DFT results

## shorted thin-film capacitor of wurtzite-structured Al0.67Sc0.33N(0001) with N-terminated TiN(111) as top and bottom electrodes, 8 cation monolayers, zigzag-chain minority-cation order, rs-TiN epitaxially strained to the film, abrupt interfaces, single-domain state, values for the interface that P points away from
r²SCAN+rVV10 results
remark: not checked against measurements; the electrode is strained by up to 5.6%
areal density of contacts from the film's N to the electrode's N: 7.2 per nm²
shortest length of contacts from the film's N to the electrode's N: 1.44 Å
mean length of contacts from the film's N to the electrode's N: 1.44 Å
areal density of contacts from the film's Sc to the electrode's N: 3.6 per nm²
shortest length of contacts from the film's Sc to the electrode's N: 2.15 Å
mean length of contacts from the film's Sc to the electrode's N: 2.15 Å

## shorted thin-film capacitor of wurtzite-structured Ga0.67Sc0.33N(0001) with N-terminated TiN(111) as top and bottom electrodes, 8 cation monolayers, zigzag-chain minority-cation order, rs-TiN epitaxially strained to the film, abrupt interfaces, single-domain state, values for the interface that P points away from
r²SCAN+rVV10 results
remark: not checked against measurements
areal density of contacts from the film's N to the electrode's N: 7.0 per nm²
shortest length of contacts from the film's N to the electrode's N: 1.43 Å
mean length of contacts from the film's N to the electrode's N: 1.43 Å
areal density of contacts from the film's Sc to the electrode's N: 3.5 per nm²
shortest length of contacts from the film's Sc to the electrode's N: 2.16 Å
mean length of contacts from the film's Sc to the electrode's N: 2.16 Å